{"compound": "AbA BcB AbA CaC AcA polytype of 5-layer WS2", "system": "bottom-up stacking notation, uppercase anions", "method": "DFT (LDA)", "remark": "not checked against measurements", "out-of-plane distance between the interfacial atomic planes of layers 1 and 2 from the bottom [Å]": 2.936, "out-of-plane distance between the interfacial atomic planes of layers 2 and 3 from the bottom [Å]": 2.940, "out-of-plane distance between the interfacial atomic planes of layers 3 and 4 from the bottom [Å]": 2.942, "out-of-plane distance between the interfacial atomic planes of layers 4 and 5 from the bottom [Å]": 2.949}
{"compound": "5-layer stack of BN in Ab Bc Ca Ac Cb stacking", "system": "bottom-up stacking notation, uppercase anions", "method": "DFT (LDA)", "remark": "not checked against measurements", "out-of-plane distance between the interfacial atomic planes of layers 1 and 2 from the bottom [Å]": 3.227, "out-of-plane distance between the interfacial atomic planes of layers 2 and 3 from the bottom [Å]": 3.234, "out-of-plane distance between the interfacial atomic planes of layers 3 and 4 from the bottom [Å]": 3.254, "out-of-plane distance between the interfacial atomic planes of layers 4 and 5 from the bottom [Å]": 3.223}
{"compound": "5-layer stack of MoS2 in AbA BcB AbA BcB CaC stacking", "system": "bottom-up stacking notation, uppercase anions", "method": "r2SCAN+rVV10", "out-of-plane distance between the interfacial atomic planes of layers 1 and 2 from the bottom [Å]": 3.101, "out-of-plane distance between the interfacial atomic planes of layers 2 and 3 from the bottom [Å]": 3.094, "out-of-plane distance between the interfacial atomic planes of layers 3 and 4 from the bottom [Å]": 3.093, "out-of-plane distance between the interfacial atomic planes of layers 4 and 5 from the bottom [Å]": 3.102}
{"compound": "WSe2 (4 ML, layer sequence AbA BcB CbC BaB)", "system": "bottom-up stacking notation, uppercase anions", "method": "optB86b-vdW", "remark": "not checked against measurements", "out-of-plane distance between the interfacial atomic planes of layers 1 and 2 from the bottom [Å]": 3.199, "out-of-plane distance between the interfacial atomic planes of layers 2 and 3 from the bottom [Å]": 3.190, "out-of-plane distance between the interfacial atomic planes of layers 3 and 4 from the bottom [Å]": 3.200}
{"compound": "bilayer WS2 on monolayer MoS2 with the stacking sequence AbA/BaB/AbA", "system": "anion positions in capital letters, lowest plane first, strained to remove the lattice mismatch", "method": "DFT (LDA)", "remark": "not checked against measurements", "out-of-plane distance between the interfacial atomic planes of layers 1 and 2 from the bottom [Å]": 2.938, "out-of-plane distance between the interfacial atomic planes of layers 2 and 3 from the bottom [Å]": 2.950}
{"compound": "4-layer stack of H-MoTe2 in AbA BcB CbC BaB stacking", "system": "bottom-up stacking notation, uppercase anions", "method": "DFT (LDA)", "remark": "not checked against measurements", "out-of-plane distance between the interfacial atomic planes of layers 1 and 2 from the bottom [Å]": 3.336, "out-of-plane distance between the interfacial atomic planes of layers 2 and 3 from the bottom [Å]": 3.291, "out-of-plane distance between the interfacial atomic planes of layers 3 and 4 from the bottom [Å]": 3.339}